| Formula | Space group | Functional | Static k value |
|---|---|---|---|
| Fe-1212 (FeCu2YSr2O7) | Ima2, orthorhombic | r2SCAN+U and HSE06 | 15 |